{"compound": "IrRb4S4", "space_group": "C2/m", "system": "lattice parameters set to Cs4IrS4 values", "method": "vdW-DF-cx", "DOS within ~0.2 eV of E_F [states/eV per atom]": 0.558, "spin polarization ratio near the Fermi energy [%]": -70.82, "largest single-site spin moment (m_max) [μB]": 1.156}